formula	space group	case	method	volume per atom [Å³ per atom]
Ba2PbTe3	P-3m1	+2% biaxial strain in the (0001) plane	HSE	41.3